Within LAK on r2SCAN geometries, an In atom (bonded to 5 O and 1 H; to 6 O without the defect; 2.05 Å from the defect) at an O vacancy holding two H (charge 0; as two H on metals; the missing O was bonded to 3 In; nearest metals In at 2.0 Å, In at 2.1 Å, In at 2.2 Å, In at 3.3 Å and Zn at 3.3 Å) in amorphous indium zinc oxide with an atomic In:Zn ratio of 5:1 (remark: such values missed their lab check, which had only other elements; a learned potential made the glass) is found to have an indium-115 quadrupolar coupling C_Q of -167 MHz.
Within HSE06 on r2SCAN geometries, an In atom (with a share of the trapped electrons; neighbours O at 2.14, 2.21, 2.22 and 2.36 Å; H at 1.96 Å; nearest metal Zn at 2.80 Å; 1.93 Å from the defect) at an O vacancy with one H 2.2 Å away (charge -1; as H on metal; the missing O was bonded to 2 In and 1 Ga; the metals nearest to the vacant site are In at 1.4 Å, In at 1.9 Å, Ga at 2.9 Å, Zn at 3.0 Å and Ga at 3.1 Å) in a-InGaZnO4 at a low density of 5.53 g/cm³ (remark: such values missed their lab check, which had only other elements; a learned potential made the glass; it may ionize in a larger cell; metals trap two of the electrons, and in HSE06 such forms are almost never as stable as charge +1) is found to have an indium-115 quadrupolar coupling C_Q of 151 MHz and an asymmetry parameter η of the electric field gradient tensor of 0.54.
Within HSE06 on r2SCAN geometries, an In atom (bonded to 6 O at 2.10 to 2.58 Å) in amorphous In-Ga-Zn-O (In:Ga:Zn = 2:1:3) (sample 6, generated by quenching, no defect introduced) (remark: such values missed their lab check, which had only other elements; a learned potential made the glass) is found to have an indium-115 quadrupolar coupling C_Q of 190 MHz.
Within HSE06 on r2SCAN geometries, an In atom (bonded to 6 O; 3.81 Å from the defect) at interstitial H (charge -1; as H on metal; nearest metals Zn at 1.6 Å, In at 1.8 Å, Zn at 2.4 Å, Zn at 2.9 Å and Zn at 3.1 Å) in amorphous indium zinc oxide with an atomic In:Zn ratio of 1:2 (remark: such values missed their lab check, which had only other elements; a learned potential made the glass; usually not the lowest form at this charge) is found to have an indium-115 quadrupolar coupling C_Q of 241 MHz.
An In atom (bonded to 5 O; 2.56 Å from the defect) at an O vacancy (charge 0; the missing O was bonded to 2 In, 1 Ga and 1 Zn; nearest metals Ga at 1.5 Å, In at 2.1 Å, In at 2.6 Å, Zn at 2.9 Å and Zn at 3.0 Å) in amorphous In-Ga-Zn-O (In:Ga:Zn = 3:2:1) was studied in LAK on r2SCAN geometries (remark: such values missed their lab check, which had only other elements; a learned potential made the glass; the sign means little, as η is near 1), where its indium-115 quadrupolar coupling C_Q equals -323 MHz.
Within HSE06 on r2SCAN geometries, an In atom (bonded to 5 O at 2.06 to 2.47 Å) in amorphous In-Ga-Zn-O (In:Ga:Zn = 4:1:1) (sample 5, generated by quenching, no defect introduced) (remark: such values missed their lab check, which had only other elements; a learned potential made the glass) is found to have an indium-115 quadrupolar coupling C_Q of 286 MHz.
Within LAK on r2SCAN geometries, an In atom (bonded to 5 O; 2.63 Å from the defect) at an O vacancy (charge +2; the missing O was bonded to 3 In and 1 Zn; nearest metals Zn at 2.1 Å, In at 2.3 Å, In at 2.4 Å, In at 2.6 Å and Ga at 3.8 Å) in amorphous In-Ga-Zn oxide (In:Ga:Zn = 3:1:1) (remark: such values missed their lab check, which had only other elements; a learned potential made the glass) is found to have an indium-115 quadrupolar coupling C_Q of -274 MHz.
An In atom (bonded to 5 O; 3.93 Å from the defect) at an O vacancy (charge +2; the missing O was bonded to 3 Ga; nearest metals Ga at 2.4 Å, Ga at 2.7 Å, Ga at 2.9 Å, Ga at 3.3 Å and Ga at 3.5 Å) in amorphous In-Ga-Zn-O (In:Ga:Zn = 1:4:1) was studied in HSE06 on r2SCAN geometries (remark: such values missed their lab check, which had only other elements; a learned potential made the glass), where its indium-115 quadrupolar coupling C_Q equals 121 MHz.
An In atom (bonded to 5 O; 2.07 Å from the defect) at an O vacancy (charge +2; the missing O was bonded to 2 In, 1 Ga and 1 Zn; nearest metals In at 2.1 Å, Ga at 2.2 Å, In at 2.3 Å, Zn at 2.6 Å and In at 3.2 Å) in amorphous In-Ga-Zn-O (In:Ga:Zn = 2:3:1) was studied in DFT-r2SCAN (remark: such values missed their lab check, which had only other elements; a learned potential made the glass), where its indium-115 quadrupolar coupling C_Q equals -206 MHz and its asymmetry parameter η of the electric field gradient tensor equals 0.72.
An In atom (with a share of the trapped electrons; neighbours O at 2.07, 2.10, 2.26 and 2.29 Å; nearest metal In at 2.83 Å; 1.98 Å from the defect) at an O vacancy holding one H (charge -1; as H on metal; the missing O was bonded to 2 In and 2 Zn; nearest metals In at 1.7 Å, In at 2.0 Å, Zn at 2.3 Å, Zn at 2.9 Å and Ga at 3.6 Å) in amorphous In-Ga-Zn-O (In:Ga:Zn = 5:1:3) was studied in DFT-r2SCAN (remark: such values missed their lab check, which had only other elements; a learned potential made the glass; it may ionize in a larger cell; metals trap two of the electrons, and in HSE06 such forms are almost never as stable as charge +1), where its indium-115 quadrupolar coupling C_Q equals -266 MHz and its asymmetry parameter η of the electric field gradient tensor equals 0.62.
Within LAK on r2SCAN geometries, an In atom (bonded to 5 O; to 6 O without the defect; 3.77 Å from the defect) at an O vacancy (charge +2; the missing O was bonded to 4 In; nearest metals In at 2.2 Å, In at 2.4 Å, In at 2.7 Å, In at 2.7 Å and In at 3.3 Å) in amorphous In-Ga oxide (In:Ga = 3:1) (remark: such values missed their lab check, which had only other elements; a learned potential made the glass; includes a lasting rearrangement of the glass) is found to have an indium-115 quadrupolar coupling C_Q of -172 MHz.
Within DFT-r2SCAN, an In atom (with a share of the trapped electrons; neighbours O at 2.18, 2.18 and 2.21 Å; nearest metal Zn at 2.76 Å; 2.22 Å from the defect) at an O vacancy (charge 0; the missing O was bonded to 1 In and 3 Zn; nearest metals Zn at 1.9 Å, In at 2.2 Å, Zn at 2.3 Å, Zn at 2.3 Å and In at 3.3 Å) in amorphous In-Zn oxide (In:Zn = 2:1) (remark: such values missed their lab check, which had only other elements; a learned potential made the glass; includes a lasting rearrangement of the glass) is found to have an indium-115 quadrupolar coupling C_Q of -242 MHz and an asymmetry parameter η of the electric field gradient tensor of 0.73.
Within HSE06 on r2SCAN geometries, an In atom (bonded to 5 O; 3.59 Å from the defect) at interstitial H (charge -1; as a hydroxyl; nearest metals Ga at 2.4 Å, Zn at 2.4 Å, In at 2.7 Å, Ga at 3.0 Å and Ga at 3.0 Å) in amorphous In-Ga-Zn-O (In:Ga:Zn = 1:3:2) (remark: such values missed their lab check, which had only other elements; a learned potential made the glass; metals trap two of the electrons, and in HSE06 such forms are almost never as stable as charge +1; the sign means little, as η is near 1) is found to have an indium-115 quadrupolar coupling C_Q of -234 MHz.
An In atom (bonded to 6 O at 2.09 to 2.58 Å) in amorphous indium gallium oxide with an atomic In:Ga ratio of 1:2 (sample 4, generated by quenching, no defect introduced) was studied in HSE06 on r2SCAN geometries (remark: such values missed their lab check, which had only other elements; a learned potential made the glass), where its indium-115 quadrupolar coupling C_Q equals 311 MHz.
An In atom (bonded to 6 O; 3.61 Å from the defect) at an O vacancy (charge +2; the missing O was bonded to 1 Ga and 3 Zn; nearest metals Zn at 1.7 Å, Ga at 2.3 Å, Ga at 2.6 Å, Zn at 2.8 Å and Zn at 2.8 Å) in amorphous In-Ga-Zn-O (In:Ga:Zn = 1:3:6) was studied in LAK on r2SCAN geometries (remark: such values missed their lab check, which had only other elements; a learned potential made the glass; includes a lasting rearrangement of the glass), where its indium-115 quadrupolar coupling C_Q equals 231 MHz.
Within LAK on r2SCAN geometries, an In atom (bonded to 5 O; to 6 O without the defect; 2.49 Å from the defect) at an O vacancy (charge +2; the missing O was bonded to 2 In and 2 Zn; nearest metals In at 2.4 Å, In at 2.5 Å, Zn at 2.6 Å, Zn at 2.6 Å and Zn at 3.4 Å) in amorphous indium zinc oxide with an atomic In:Zn ratio of 1:5 (remark: such values missed their lab check, which had only other elements; a learned potential made the glass) is found to have an indium-115 quadrupolar coupling C_Q of -247 MHz.
An In atom (bonded to 5 O; 3.43 Å from the defect) at interstitial H (charge +1; as a hydroxyl; nearest metals Zn at 2.5 Å, Zn at 2.5 Å, In at 2.7 Å, In at 3.0 Å and In at 3.0 Å) in amorphous In-Zn oxide (In:Zn = 1:1) was studied in LAK on r2SCAN geometries (remark: such values missed their lab check, which had only other elements; a learned potential made the glass), where its indium-115 quadrupolar coupling C_Q equals -126 MHz.
An In atom (bonded to 7 O; 2.98 Å from the defect) at an O vacancy holding one H (charge -1; as H on metal; the missing O was bonded to 3 In and 1 Zn; nearest metals In at 1.8 Å, In at 2.1 Å, Zn at 2.2 Å, In at 2.3 Å and Ga at 3.2 Å) in amorphous In-Ga-Zn oxide (In:Ga:Zn = 2:1:1) was studied in HSE06 on r2SCAN geometries (remark: such values missed their lab check, which had only other elements; a learned potential made the glass; it may ionize in a larger cell; metals trap two of the electrons, and in HSE06 such forms are almost never as stable as charge +1; the sign means little, as η is near 1), where its indium-115 quadrupolar coupling C_Q equals -252 MHz.
An In atom (bonded to 6 O at 2.12 to 2.37 Å) in a-In2O3 (sample 6, generated by quenching, no defect introduced) was studied in DFT-r2SCAN (remark: such values missed their lab check, which had only other elements; a learned potential made the glass; the sign means little, as η is near 1), where its indium-115 quadrupolar coupling C_Q equals -110 MHz and its asymmetry parameter η of the electric field gradient tensor equals 0.96.
An In atom (bonded to 6 O; 3.66 Å from the defect) at interstitial H (charge -1; as a hydroxyl; nearest metals Zn at 2.2 Å, Ga at 2.2 Å, In at 2.7 Å, Zn at 2.8 Å and Ga at 3.1 Å) in amorphous In-Ga-Zn-O (In:Ga:Zn = 1:2:1) was studied in DFT-r2SCAN (remark: such values missed their lab check, which had only other elements; a learned potential made the glass; metals trap two of the electrons, and in HSE06 such forms are almost never as stable as charge +1), where its indium-115 quadrupolar coupling C_Q equals -109 MHz and its asymmetry parameter η of the electric field gradient tensor equals 0.41.
Within HSE06 on r2SCAN geometries, an In atom (bonded to 5 O; 3.88 Å from the defect) at an O vacancy holding two H (charge 0; as two H on metals; the missing O was bonded to 3 In and 1 Ga; nearest metals In at 1.9 Å, In at 2.1 Å, Ga at 2.4 Å, In at 2.5 Å and In at 3.9 Å) in amorphous indium gallium oxide with an atomic In:Ga ratio of 1:1 (remark: such values missed their lab check, which had only other elements; a learned potential made the glass; the sign means little, as η is near 1) is found to have an indium-115 quadrupolar coupling C_Q of -131 MHz.
An In atom (bonded to 5 O and 1 H; to 6 O without the defect; 2.14 Å from the defect) at an O vacancy holding one H (charge +1; as H on metal; the missing O was bonded to 4 In; nearest metals In at 2.0 Å, In at 2.3 Å, In at 2.4 Å, In at 2.5 Å and In at 3.3 Å) in amorphous indium gallium oxide with an atomic In:Ga ratio of 2:1 was studied in HSE06 on r2SCAN geometries (remark: such values missed their lab check, which had only other elements; a learned potential made the glass; includes a lasting rearrangement of the glass), where its indium-115 quadrupolar coupling C_Q equals -175 MHz.
An In atom (with a share of the trapped electrons; neighbours O at 2.19, 2.27, 2.28 and 2.29 Å; nearest metal Zn at 2.55 Å; 2.57 Å from the defect) at interstitial H (charge -1; as a hydroxyl; nearest metals In at 2.6 Å, Zn at 2.7 Å, In at 2.7 Å, Zn at 2.9 Å and Zn at 2.9 Å) in amorphous indium zinc oxide with an atomic In:Zn ratio of 1:3 was studied in HSE06 on r2SCAN geometries (remark: such values missed their lab check, which had only other elements; a learned potential made the glass; it may ionize in a larger cell; metals trap two of the electrons, and in HSE06 such forms are almost never as stable as charge +1; includes a lasting rearrangement of the glass), where its indium-115 quadrupolar coupling C_Q equals -317 MHz and its asymmetry parameter η of the electric field gradient tensor equals 0.46.
Within LAK on r2SCAN geometries, an In atom (bonded to 5 O; 3.05 Å from the defect) at interstitial H (charge -1; as a hydroxyl; nearest metals Zn at 2.4 Å, In at 2.4 Å, Zn at 2.4 Å, In at 2.5 Å and Zn at 2.9 Å) in amorphous In-Ga-Zn-O (In:Ga:Zn = 5:1:6) (remark: such values missed their lab check, which had only other elements; a learned potential made the glass; the structure isn't a minimum in HSE06; it may ionize in a larger cell; metals trap two of the electrons, and in HSE06 such forms are almost never as stable as charge +1) is found to have an indium-115 quadrupolar coupling C_Q of 202 MHz.